Simulation summary

Formula; Symmetry; Case; Theory; Remark; Result
Ag2In2SO3; Pm; neutral Ag monovacancy (V_Ag) (next to 1 O and 1 S), 32-site supercell, all Δμ = 0 relative to the elemental phases; PBEsol; doubtful: a reported test of magnetic order or of stability may not show what is said of it; ΔEf 0.22 eV
Na2NiPbO4; P2/m; -; HSEsol; doubtful; calculated largest gap near EF 2.003 eV
MgPbSn2Te4; P2/m; neutral Te monovacancy (V_Te) (next to 1 Mg, 2 Pb and 3 Sn), 32 atoms/cell; evGW@r2SCAN; -; "calculated largest gap near EF 0.298 eV; calculated electronic gap between occupied and empty levels 0.298 eV"
SrAl2Ge2O8; P-3; -; SevenNet-l3i5 (machine-learned potential); without LO-TO splitting; highest phonon wavenumber at q = 0 (without LO–TO splitting) 1027 cm-1
CrFe3Sb4; P-3m1; Bi substituting for Sb (next to 3 Cr and 3 Fe), 1 in 16; r2SCAN+rVV10; doubtful: the run may have ended in a false, metastable or unconverged electronic or spin state; "DOS within ~0.4 eV of EF 0.721 states/eV per atom; spin polarization near EF -32.24 %; total spin magnetic moment of the cell 42.48 μ_B; largest single-site spin moment (m_max) 3.439 μ_B"
Zr2GaN; R3m; -; SevenNet-l3i5 (machine-learned potential); -; "elastic constant C44 56.54 GPa; VRH Poisson's ratio 0.357; longitudinal sound velocity vl (polycrystalline) 5.710 km/s; transverse wave speed cT in a polycrystalline solid 2.695 km/s; Debye temperature from elastic constants 357.1 K"
sodium copper trifluoride (NaCuF3); Pnma; (100) facet, 5.6-Å-thick slab; PBEsol; -; largest single-site spin moment (m_max) 0.563 μ_B
TaNb2MoCo12; I4mm; neutral Nb monovacancy (V_Nb) (site 2 of 2), 32 atoms/cell; PBEsol; -; "DOS within ~0.4 eV of EF 1.145 states/eV per atom; spin polarization near EF -32.25 %; total spin magnetic moment of the cell 14.2 μ_B; largest single-site spin moment (m_max) 0.930 μ_B"
AsSe2; C2; -; r2SCAN; -; calculated bandgap energy 1.39 eV
SrAl6; P4/mmm; -; r2SCAN; -; volume per atom 22.1 Å³ per atom
Ta2CrSe6; C2/m; -; rVV10; -; formation energy per atom -0.64 eV/atom
AgVF6; R-3; neutral vanadium monovacancy (v_V), 32 atoms/cell; r2SCAN; -; "total spin magnetic moment of the cell 1 μ_B; largest single-site spin moment (m_max) 0.132 μ_B"